First-principles data

MACE-MPA-0+D3(BJ) (machine-learned potential) run on SnPt2S2Te2Se2, sheet finished: E_mix (reference: SnPt2S2Se4 and SnPt2S2Te4 sheets of the same type) = -3.679 meV per atom
PBEsol run on rutile germanium dioxide (101), 7.3 Å slab finished: electron affinity (EA) = 5.1 eV
PBE+D3(BJ) run on monoclinic germanium phosphide (GeP) (space group C2/m), nanosheet, 1 monolayer finished: average electron effective mass = 0.26 m_0
PET-OMat-S (machine-learned potential) run on trigonal CdMg5SeTe5 (space group P31m) finished: E_form = -0.9 eV/atom
PBE+D3(BJ) run on trigonal GaO3Sc (space group P3m1), nanosheet, N = 2 layers finished: cleavage energy = 0.9 J/m2
HSE06@PBE run on MgGa2GeN4 (space group I-4), neutral Ge vacancy, 40-atom cell finished: calculated HOMO-LUMO gap = 1.445 eV, net spin magnetic moment per cell = 4 μ_B, largest local spin magnetic moment μ_spin = 0.284 μ_B
r2SCAN run on cubic cobalt antimony sulfide (CoSbS) (space group P2_13), Cl dopant on a S site (Cl_S), substitution level 1/16 finished: substitutional energy = 1.0 eV
PBEsol run on trigonal Cu2HfP2 (0001) (space group P-3m1), 18.3 Å slab finished: work function φ = 4.6 eV
PBEsol run on orthorhombic O4RuV (space group Cmmm) finished: mean density of states in a window of roughly ±0.2 eV centred on EF = 0.576 states/eV per atom
MACE-MPA-0 (machine-learned potential) run on monoclinic ordered Mg0.4Cd0.6O (space group Cm) finished: average volume per atom = 15 A^3/atom
SevenNet-0 (machine-learned potential) run on Cd2ZnSeTe2 (space group Imm2), (010) surface, 8.7 Å film finished: surface energy σ = 0.2 J/m2
PBEsol run on tetragonal gamma-lithium aluminate, neutral interstitial Al (Al_i), 32-atom simulation cell finished: net spin magnetic moment per cell = 1 μ_B, largest local spin magnetic moment μ_spin = 0.038 μ_B
PET-MAD-S 1.6 (machine-learned potential) run on orthorhombic ordered Zr0.5Ti0.5Si (space group Pmc2_1) (remark: without LO-TO splitting) finished: maximum zone-center phonon frequency (no LO-TO splitting) = 426 cm⁻¹
r2SCAN run on rock-salt lead sulfide (110), 8.5 Å slab finished: calculated Eg = 1.7 eV; vs experiment: bulk PbS (Fm-3m): band gap = 0.41 eV (direct)
AM05 run on cadmium stannate (Cd2SnO4), (010) surface slab, around 10 Å in thickness finished: calculated min. direct gap = 0.683 eV
PBEsol+D3(BJ) run on alpha-germanium nitride, neutral interstitial N (N_i), in the nitrogen-rich limit, using a cell of 28 atoms (remark: doubtful: it includes the strain energy of another functional's geometry) finished: formation energy E_f = 3.9 eV
r2SCAN run on cubic rhenium trioxide (space group Pm-3m), vanadium dopant on a Re site, substitution level 1/8 finished: lattice parameter a = 3.752 Å, ⟨d⟩ from the doped site to its 6 NNs = 1.885 Å, change in cell volume per atom = -1.034 %
HSEsol run on tetragonal thallium tetrafluoroaluminate (TlAlF4) (space group I4/mcm) finished: calculated widest gap in the density of states around EF = 5.332 eV, calculated HOMO-LUMO gap = 5.332 eV
HSE06@PBE run on orthorhombic ordered Sn0.5Ge0.5O2 (010) (space group Cmmm), 13.1 Å slab finished: calculated Eg = 2.5 eV
LDA run on monoclinic Ag4Br5Na (100) (space group C2/m), 17.9 Å slab finished: electron affinity (EA) = 5.5 eV
r2SCAN run on monoclinic PtS3Se3Sn2 (space group Cm), nanosheet, N = 2 layers finished: direction-averaged hole mass mh (harmonic mean) = 0.412 m_0
B3LYP run on rhombohedral GeS4Sb2 (space group R3m) finished: calculated widest gap in the density of states around EF = 0.656 eV, calculated HOMO-LUMO gap = 0.656 eV
PBE run on ScInO3 (space group R-3) finished: average electron effective mass = 0.44 m_0
r2SCAN run on α-cadmium diphosphide, neutral Li interstitial defect (Li_i), in the phosphorus-rich limit, using a cell of 24 atoms finished: formation energy E_f = 0.3 eV